First-principles data

| compound | symmetry | system | theory | remark | result |
|---|---|---|---|---|---|
| amorphous SiO2 with 2.1 OSiMe3 and 2.1 OH per nm² | - | C atom (in CH2O2; bonded to H and 2 O, and to C of the surface) of reacted HCOOH (turned into C2H5O2 (with CH3 from the slab, on Si)), at a coverage of 0.69/nm² | r²SCAN ΔSCF on r²SCAN+rVV10 geometries | not checked against measurements; one small patch, and a learned potential made the glass; the surface is metastable, as it has a lower form; other products may be lower | shift in carbon 1s binding energy from that of carbon bonded to H and 2 O in HCOOH vapour -3.08 eV; initial-state part of the C 1s shift (relative to C bonded to H and 2 O in gaseous HCOOH) -1.34 eV; final-state (screening) part of the C 1s shift (relative to C bonded to H and 2 O in gaseous HCOOH) -1.74 eV |
| cleavage of the Al–Sb bond by HF in water for the Al(OH)2(H2O)-SbH2 cluster model of AlSb | - | with 3 extra explicit water molecules and 1 M etchant, route where the new group first attaches to the metal | ωB97M-V/SMD//B3LYP-D4 | this method missed its lab check; includes the metal's uptake of water; the metal may hold too few waters | reactant complex (RC) electronic energy relative to infinitely separated reactants -67.4 kJ mol⁻¹; E_elec rel. to isolated reactants (TS1, Al-F formation/H transfer) -39.4 kJ mol⁻¹; electronic energy of the 1st intermediate (target bond intact, non-water ligand added to the metal) minus the sum of the electronic energies of the isolated reactants -109.4 kJ mol⁻¹; electronic energy of the aluminum–antimony bond cleavage transition state (TS2) referenced to the infinitely separated reactants -86.8 kJ mol⁻¹; electronic energy of the second intermediate relative to the separated reactants (with the bond broken and a new group other than water on the metal) -94.0 kJ/mol; ΔE(TS3, H transfer) relative to isolated reactants -78.6 kJ mol⁻¹ |
| SiFCH3 on Si-terminated RhSi(011) (MnP prototype, axes b < a < c) | - | - | rev-vdW-DF2 | - | net QTAIM charge on the adsorbate 0.51 e; adsorbate-induced work function change, one adsorbate per 1.58 nm² -0.11 eV; highest harmonic wavenumber of the adsorbate 3016 cm-1 |
| isolated Ru adatom on Ru(0001) with 0.25 ML of Pb substituted into the surface layer | - | - | PBEsol | the same calculation in r2SCAN+rVV10 missed its lab check on metal adatoms; the added element's arrangement is assumed; one such structure, met by chance | adsorption energy vs. the gas-phase atom in the incorporated or restructured geometry -8.437 eV |
| Pca2₁ Hf0.5Zr0.5O2 with 6.25% Ti on the cation sites | - | coherent with the (001) plane of the polar phase at -3% biaxial strain, in its own most stable orientation, one SQS supercell (Hf15Zr15Ti2O64) | r²SCAN+rVV10 | - | effective coordination of O atoms 3.4; d_mean(O), bond length 2.117 Å |
| 4H-SiC | - | v_C–As_Si center, hk configuration, Si(h) and C(k) sites, total magnetic moment 0 μ_B for q = +3 and 1 μ_B for q = +2 | HISS | the pair isn't bound at some charges; such barriers missed their lab check, and real ones can be far lower | classical activation energy for hole capture at charge +2, from the CC diagram 0.12 eV; activation barrier for capture of a hole at charge +2, Marcus model 0.12 eV |
| YAl3N4 | Cm | interstitial B, an ordered alloy | HSE06 | a lower state may be missing; a charge may not be stable; the host's gap may be too narrow; this method missed its lab check | (+1/0) charge transition level above the VBM 3.13 eV; (+1/0) charge transition level below the CBM 0.61 eV; (0/-1) charge transition level above the VBM 3.19 eV; (0/-1) charge transition level below the CBM 0.55 eV |
| CH3CH2CH3 on Si-terminated h-MoSi2(10-11) | - | - | r²SCAN+rVV10//rev-vdW-DF2 | the same calculation in rev-vdW-DF2 missed its lab check on binding energies | harmonic free energy of adsorption at 10 Pa and 200 °C 0.74 eV; harmonic free energy of adsorption at 10 Pa and 300 °C 0.95 eV; harmonic free energy of adsorption at 10 Pa and 400 °C 1.15 eV |
| adsorbed CH3NC(CH3)NCH2 on Rh(111) | - | - | detailed balance with unit sticking on r²SCAN+rVV10//rev-vdW-DF2 | the same calculation in rev-vdW-DF2 missed its lab check on binding energies; the slab's lower magnetic state isn't used | log10 k_des (s⁻¹) at 200 °C -17.0; log10 k_des (s⁻¹) at 300 °C -10.8; log10 k_des (s⁻¹) at 400 °C -6.4 |
| fluorinated α-Al2O3(0001), with 5.1 terminal F and 5.1 bridging F per nm² | - | recoil ejection of F from the surface, outermost F atom with 1 F-Al bond to the surface, recoil along the outward surface normal, 1.37 nm² cell, 0 K | RPBE on r²SCAN geometries | not checked against measurements | rigid dissociation energy for loss of neutral F (no atoms relaxed) 6.73 eV |
| OH-terminated amorphous InGaZnO4 (6.9 OH/nm²) | - | reaction O-Ga(NMe2)2* + H2O → O-Ga(NMe2)(OH)* + HNMe2 (co-reactant's ligand exchange; following O-H* + Ga(NMe2)3 → O-Ga(NMe2)2* + HNMe2; the grafted Ga is bonded to one O and one OH of the surface), cell cross-section 1.16 nm² parallel to the surface | transition-state theory on RPBE//r²SCAN+rVV10 | r2SCAN+rVV10 missed its lab check on barriers; a higher saddle may lie on the way; a lower path may exist; one patch of a glass that a learned potential made | log₁₀ of the rate of crossing the barrier from the gas, per free site, in s⁻¹, at p = 1 Torr and T = 100 °C -1.8; log₁₀ of the rate of crossing the barrier from the gas, per free site, in s⁻¹, at p = 1 Torr and T = 200 °C -0.9; log₁₀ of the rate of crossing the barrier from the gas, per free site, in s⁻¹, at p = 1 Torr and T = 300 °C -0.2; log₁₀ of the rate of crossing the barrier from the gas, per free site, in s⁻¹, at p = 1 Torr and T = 400 °C 0.2; log10(k/s⁻¹) from the adsorbed state at 100 °C 6.5 |
| clean c-TaN(100) substrate, distorted, after N2H4 adsorption | - | intact molecule, surface coverage 0.65 nm^-2 | r²SCAN+rVV10 | this method missed its lab check; the thin slab distorts; the surface is metastable, as it has a lower form | electronic adsorption energy ΔE_ads, exothermic negative -1.85 eV |
| two-atom system of uncharged Mg and Y in free space | - | lowest state found, E(AB) − E(A) − E(B) | scalar-relativistic LDA | not checked against measurements | interaction energy at a separation of 0.5 Å 967.2 eV; interaction energy at a separation of 0.6 Å 546.0 eV; interaction energy at a separation of 0.7 Å 322.7 eV; interaction energy at a separation of 0.8 Å 204.3 eV; interaction energy at a separation of 0.9 Å 137.4 eV; interaction energy at a separation of 1 Å 95.77 eV |
| Ta impurity replacing Zr at the 180° DW on (010) in the polar o-phase (Pca2_1) of ZrO2 | - | locally Pbca boundary, tetragonal motif reversed, polar layers not offset, defect with charge +1 at (0, 0, 0) in the paraelectric parent cell, 54 Å² of boundary per defect, boundary motion via O ions crossing the metal-atom plane | r²SCAN on r²SCAN+rVV10 geometries | not checked against measurements | barrier to domain-wall motion in the defect-free reference, same wall area 0.688 eV |
| Nb single atom on pristine 1T-phase HfS2 monolayer, free-standing | - | - | HSE06+rVV10 on r²SCAN+rVV10 geometries | the same calculation in r2SCAN+rVV10 missed its lab check; may not be converged | maximum binding energy over all sites, relative to the free atom (positive = bound) 4.51 eV; energy of the transition state for crossing the sheet, with the free atom as zero -1.33 eV |
| orthorhombic CaRhSn2 | Cmcm | r2SCAN cell and atomic positions, with b > c > a | r2SCAN | - | Sharvin conductance per unit area through the (111) plane 0.432 ×10¹⁵ S/m² |